First-principles data

Al1 As3 In5 Sb3 in P3m1; PET-MAD-S 1.6 (machine-learned potential); Voigt–Reuss–Hill shear modulus 22.75 GPa; E_VRH 59.22 GPa; C11 84.05 GPa; C12 33.74 GPa; C13 29.55 GPa; C33 93.55 GPa
Cu1 Hf1 Pt2 in I4/mmm; PET-OMAD-S (machine-learned potential); Voigt–Reuss–Hill shear modulus 81.26 GPa; E_VRH 215.8 GPa; C11 262.2 GPa; C12 182.2 GPa; C13 169.5 GPa; C33 320.1 GPa
Al1 Ga2 K3 O6 in C2/m; MACE-MPA-0 (machine-learned potential); Voigt–Reuss–Hill shear modulus 61.62 GPa; E_VRH 155.6 GPa; ν_VRH 0.263; longitudinal wave speed c_L in a polycrystal 6.662 km s⁻¹; aggregate shear-wave velocity V_S 3.780 km s⁻¹; Debye temperature (elastic) 543.8 K
AlNbO4 in Cmmm; MACE-MPA-0+D3(BJ) (machine-learned potential); Voigt–Reuss–Hill shear modulus 101.9 GPa; E_VRH 263.3 GPa; ν_VRH 0.291; longitudinal wave speed c_L in a polycrystal 8.454 km s⁻¹; aggregate shear-wave velocity V_S 4.588 km s⁻¹; Debye temperature (elastic) 695.8 K
Na2LiAu3C6 in R32; DFT-PBEsol; Voigt–Reuss–Hill shear modulus 19.20 GPa; E_VRH 49.50 GPa; maximum phonon frequency at Γ (simulation cell) 1989 cm^-1; mixing energy relative to LiAuC2 and NaAuC2 in the P-6m2 structure 3.179 meV per atom; ν_VRH 0.289
Cu1 Ir4 Pd5 in P2/m; PET-MAD-S 1.6 (machine-learned potential); Voigt–Reuss–Hill shear modulus 89.56 GPa; E_VRH 235.2 GPa; maximum phonon frequency at Γ (simulation cell) 241.6 cm^-1; mixing energy relative to Ir2Pd3 and Ir2Cu3 in the R-3m structure -28.62 meV per atom; ν_VRH 0.313; longitudinal wave speed c_L in a polycrystal 4.560 km s⁻¹
AgInS2 in P3m1; DFT-PBEsol; Voigt–Reuss–Hill shear modulus 17.91 GPa; E_VRH 49.76 GPa; C11 98.98 GPa; C12 54.48 GPa; C13 57.79 GPa
Hg2 Mg1 Te3 in Cmc2_1; PET-OMAD-S (machine-learned potential); Voigt–Reuss–Hill shear modulus 10.20 GPa; E_VRH 28.08 GPa; ν_VRH 0.376; longitudinal wave speed c_L in a polycrystal 2.799 km s⁻¹; aggregate shear-wave velocity V_S 1.248 km s⁻¹; Debye temperature (elastic) 129.2 K
Ag1 F6 Ga1 Rb2 in P-3m1; DFT-PBEsol; Voigt–Reuss–Hill shear modulus 8.80 GPa; E_VRH 22.49 GPa; C11 29.80 GPa; C12 9.56 GPa; C13 2.78 GPa
HgZn4SSe4 in R3m; DFT-PBEsol; Voigt–Reuss–Hill shear modulus 25.15 GPa; E_VRH 66.61 GPa; C11 99.73 GPa; C12 43.48 GPa; C13 41.10 GPa
AuInTe4 in C2/m; PET-OMat-S (machine-learned potential); Voigt–Reuss–Hill shear modulus 11.36 GPa; E_VRH 28.90 GPa; ν_VRH 0.272; longitudinal wave speed c_L in a polycrystal 2.220 km s⁻¹; aggregate shear-wave velocity V_S 1.242 km s⁻¹; Debye temperature (elastic) 131.2 K
Ca1 Hg1 Ni4 in F-43m; PET-OMat-S (machine-learned potential); Voigt–Reuss–Hill shear modulus 50.17 GPa; E_VRH 131.3 GPa; C11 168.5 GPa; C12 87.00 GPa; C44 57.65 GPa; ν_VRH 0.308